Within PET-OMAD-S (machine-learned potential), TaHfWMo (F-43m) (remark: without LO-TO splitting) is found to have a top optical phonon of 197 cm-1. Within MACE-MPA-0 (machine-learned potential), Ca2PdAuP2 (P-6m2) is found to have an elastic constant C44 of 30.00 GPa, a Poisson's ratio (Hill average) of 0.316, a longitudinal speed of sound in a polycrystal of 4.485 km/s, a transverse speed of sound in a polycrystal of 2.325 km/s and an elastic Debye temperature of 283.4 K. SnPb₂SSe₂ (P-3m1, trigonal) was studied in PET-OMAD-S (machine-learned potential), where its shear modulus (Hill average) equals 22.94 GPa, its Young's modulus (Hill average) equals 59.60 GPa, its elastic constant C11 equals 80.14 GPa, its elastic constant C12 equals 26.26 GPa, its elastic constant C13 equals 42.42 GPa and its elastic constant C33 equals 63.11 GPa. Within rVV10, BiIn3S2Te4 (R3m) is found to have a density of states within about 0.2 eV of the Fermi level of 0.298 states/eV per atom. Within BEEF-vdW, Sc₄AuIn₃ (P4/mmm, tetragonal) (remark: doubtful: it includes the strain energy of another functional's geometry) is found to have an energy of formation of -0.45 eV/atom. Within TASK, Cd4MgS4Se (R3m) (+2.4% biaxial strain in the (11-20) plane) is found to have a calculated band gap of 2.13 eV. Cu₂HgSnSe₃Te (Cm, monoclinic) was studied in PET-OMAD-S (machine-learned potential), where its bulk modulus equals 57 GPa. Within GGA-PBEsol, Ag₅Cu₃ (P4/mmm, tetragonal) (remark: without LO-TO splitting) is found to have a top optical phonon of 230 cm-1. GeSi₇C₈ (P-4m2, tetragonal) (lattice parameters set to SnSi₇C₈ values) was studied in r2SCAN meta-GGA, where its calculated smallest direct gap equals 1.722 eV. Within r2SCAN meta-GGA, Zr₂Pt₂GaSb (I-42d, tetragonal) (uniaxially strained by +0.8% along [110]) (remark: without LO-TO splitting) is found to have a top optical phonon of 234 cm-1. RbKNaAs (P63mc) was studied in GGA-PBEsol, where its bulk modulus equals 16 GPa. Within SevenNet-l3i5 (machine-learned potential), CaLaCu (Cmcm) is found to have an energy of formation of -0.15 eV/atom. NbMoRuC (P-6m2, hexagonal) was studied in optB88-vdW, where its density of states within about 0.2 eV of the Fermi level equals 0.649 states/eV per atom. rock-salt InN (Fm-3m) (-3% uniaxial strain along [110]) was studied in optB88-vdW, where its lowest optical phonon at the zone centre (negative if imaginary) equals 205.2 cm⁻¹. ScGaAl₂N₄ (Pmm2, orthorhombic) (biaxial ε∥ = +4.5%, (001) plane) was studied in GGA-PBEsol, where its volume equals 11.8 Å³/atom. Within DFT-LDA, Hg₂AsI₂ (P-1, triclinic) (pressure: 6 GPa) is found to have a volume of 25.3 Å³/atom. Within DFT-LDA, Cs₂HfBr₆ (P-3m1, trigonal) (remark: doubtful: it includes the strain energy of another functional's geometry) is found to have an energy relative to the Fm-3m structure of 15.62 meV/atom. K2Al2P2S (C2/m) was studied in GGA-PBEsol, where its bulk modulus equals 36 GPa. Within HSE06 hybrid DFT, Y2Sc2GaN5 (Immm) is found to have a calculated band gap of 1.54 eV. zinc-blende GaSb (F-43m) (+3% biaxial strain in the (110) plane) was studied in HSE06 hybrid DFT, where its volume equals 30.3 Å³/atom. Ga₄AlAs₃Sb₂ (R3m, rhombohedral) was studied in r2SCAN meta-GGA, where its lowest optical phonon at the zone centre (negative if imaginary) equals 39.30 cm⁻¹. Within PET-MAD-S 1.6 (machine-learned potential), MgCdSi₂Sb₄ (I-4, tetragonal) is found to have a volume of 30.1 Å³/atom. Within MACE-MPA-0 (machine-learned potential), In4SnO8 (C2/m) (-2.4% uniaxial strain along [001]) is found to have an energy relative to the unstrained cell of 3.153 meV/atom and a uniaxial stress, positive in tension of -2.758 GPa. Within HSE06 hybrid DFT, NaTaN₂ (I-42d, tetragonal) is found to have a calculated smallest direct gap of 3.835 eV.